{"formula": "•N≡Ga3 dangling bond with an added F, near the interface of Si3N4 on polar-face GaN", "case": "1.1 Å into the GaN from interface 2, the N face, (000-1), of GaN against Si3N4", "xc": "HSE06", "remark": "one site in one model; a lower structure may be missing; the passivant doesn't stay bonded at the defect; the defect moves or rebonds away from this site; this method missed its lab check", "transition level above valence band of GaN (0/-1) [eV]": 1.75, "transition level above valence band of GaN (-1/-2) [eV]": 1.95}
{"formula": "interstitial H in the near-interface region of the SiO2/GaN(1-100) system", "case": "5.3 Å into the GaN from interface 1, bonded to 1 N at charge +1, bonded to 3 Ga at charge -1", "xc": "r2SCAN", "remark": "one site in one model; a metastable level in HSE06; the same calculation in HSE06 missed its lab check", "transition level above valence band of GaN (0/-1) [eV]": 1.39}